Simulation summary

According to LDA, SnCdSSe in No. 160 (in the SnGeSSe lattice) (remark: doubtful: it relaxed to a cell whose proportions differ from the given one's by over 8%) has a density of electronic states g(E) within roughly 0.2 eV on either side of the Fermi level of 0.098 states/eV per atom. At the PBE+D3(BJ) level, FePSe3 in No. 148 (remark: doubtful) shows a density of electronic states g(E) within roughly 0.2 eV on either side of the Fermi level of 0.536 states/eV per atom. At the PBE level, CoGe in No. 221 shows a volume per atom of 12.7 Å3/atom. At the PBE level, γ-TiH in No. 131 shows a volume per atom of 10.0 Å3/atom.